Simulation summary

| formula | symmetry | system | functional | remark | WF [eV] |
|---|---|---|---|---|---|
| Pd3AuSn6 | R-3m | (11-20) surface, 6.6 Å film | r²SCAN+SOC | - | 4.4 |
| (11-20) AgCo$_2$Ru surface | P3m1, No. 156 | t$_{film}$ = 5.3 Å | r²SCAN+rVV10 | - | 4.4 |
| (0001) Co$_2$Si$_3$ surface | P-3m1, No. 164 | t$_{film}$ = 4.6 Å | PBEsol | doubtful: a missing or small moment may come from starting with too little spin, or none | 4.7 |
| BiZnTi | - | (001) surface slab, ~14 Å thick ({001} of the parent tetragonal lattice), outermost Bi replaced by Sn | SOGGA | - | 4.2 |
| (001) In$_4$Ni$_3$ surface | C2/m, No. 12 | t$_{film}$ = 4.9 Å | BLYP | - | 3.6 |
| La2PtAl6Si4 | R-3m | (10-11) surface, 3.6 Å film | mBEEF | - | 4.2 |
| TaRh5Ga4 | P4/mmm | (110) surface, 4.1 Å film | PBEsol | - | 4.7 |
| (100) MnWTa$_2$ surface | Pmma, No. 51 | t$_{film}$ = 8.9 Å | PBEsol | - | 4.7 |
| (110) Ru$_4$Nb$_3$Ta surface | P4/mmm, No. 123 | t$_{film}$ = 6.4 Å | HSE12s | - | 4.6 |
| (110) NiInSb surface | F-43m, No. 216 | t$_{film}$ = 6.6 Å | r²SCAN | - | 4.6 |
| (010) CuLa$_2$Si$_2$ surface | C2/m, No. 12 | t$_{film}$ = 8.4 Å | PBEsol | - | 3.2 |
| (0001) CuAg$_4$S$_2$ surface | R-3m, No. 166 | t$_{film}$ = 7.1 Å | LDA | - | 4.9 |
| (001) BiInAg surface | Immm, No. 71 | t$_{film}$ = 5.9 Å | HISS | - | 4.3 |
| Fe4CoPd2Ni | P4mm | (110) surface, 5.6 Å film | PBEsol | - | 4.8 |
| (100) Ni$_2$Y$_3$Si$_2$ surface | Immm, No. 71 | t$_{film}$ = 6.0 Å | PBEsol | - | 3.5 |
| Ca3RhIn3Ge2 | - | (10-10) film, about 13 Å thick (on the ordered crystal's own axes), with Ba for the outermost Ca | PBEsol | - | 2.3 |